DFT results

When wurtzite CdO (uniaxially strained by +1% along [1-100]) is calculated with r2SCAN, the energy relative to the unstrained cell is 0.270 meV/atom and the uniaxial stress, positive in tension is 0.477 GPa.